Computed values

We ran LDA on a neutral Al monovacancy in AlSCl in P21/m, no. 11 (48-atom supercell, elemental reference states) (remark: doubtful: it includes the strain energy of another functional's geometry) and found that its formation energy E_f is 5.68 eV.
When a neutral In-on-P antisite in In2Al2N3P in Pm (32-atom cell, from the pure elements) is calculated with PBEsol, the formation energy E_f is 1.10 eV.
When a neutral Sb monovacancy (site 7 of 7) in In4Ga3Sb7 in Imm2, no. 44 (28-atom supercell, elemental reference states) is calculated with MACE-MPA-0 (machine-learned potential), the formation energy E_f is 1.87 eV.
When a neutral Pd monovacancy (13-fold site) in MgPd5Zn2 in I4/mmm, no. 139 (32-atom supercell, elemental reference states) is calculated with GAM (remark: doubtful: it includes the strain energy of another functional's geometry), the formation energy E_f is 1.82 eV.
When neutral interstitial As in Al7As6Sb in R3m, no. 160 (42-atom supercell, elemental reference states) is calculated with PBEsol, the formation energy E_f is 2.57 eV.
We ran r²SCAN+D3(BJ) on a neutral Hf vacancy (next to 3 S, 2 Se and 1 Te) in Hf3S2SeTe3 in Cm (27-atom cell, from the pure elements) (remark: doubtful: the cell, or its vacuum, may be too small for this result) and found that its formation energy E_f is 5.81 eV.
When a neutral Ga monovacancy in VMnGa in I4mm, no. 107 (27-atom supercell, elemental reference states) is calculated with PBEsol, the formation energy E_f is 2.49 eV.
When a neutral In monovacancy in Zr2InC in R-3m, no. 166 (52-atom supercell, elemental reference states) is calculated with PET-OMat-S (machine-learned potential), the formation energy E_f is 1.93 eV.